Computed values

| Crystal | Case | Method | Remark | ΔBE(Zn 2p3/2) vs. the substrate peak [eV] |
|---|---|---|---|---|
| ZnO(0001) (wurtzite, hydroxylated, 5.6 bridging OH/nm²) | surface Zn atom (bonded to 4 O; 1.2 Å below the adsorbate-free surface's top heavy atom; one of 3 alike) beside reacted SiCl4 (split into Cl3Si (on O) and Cl (on Zn)), coverage 0.92 × 10¹⁴ cm⁻² | HSE06 ΔSCF on r2SCAN+rVV10 geometries | its lab check passed, but had no case like this; the slab has an unscreened polarization field; the slab's own field lowers the top's lines by roughly 0.2 eV against the substrate's; other products may be lower | 0.62 |